DFT results

diamond-cubic Ge [Fd-3m], vacancy of Ge next to interstitial H, net spin 1 μB at charge -2 and 0 μB at charge -3
functional: DFT (r2SCAN)
remark: less sure for a partly filled level; other motions may carry the capture; one charge would lose its carrier to a band; depends on the cell's size; such barriers missed their lab check, and real ones can be far lower
hole capture barrier from Marcus theory (initial charge state -3): 1.30 eV

GaN, Mn replacing Ga, net spin 3 μB at charge +1 and 4 μB at charge 0
functional: HISS
remark: such barriers missed their lab check, and real ones can be far lower
nonradiative electron capture barrier in the Marcus approximation, charge state +1 before capture: 2.38 eV
hole capture barrier from Marcus theory (initial charge state 0): 0.01 eV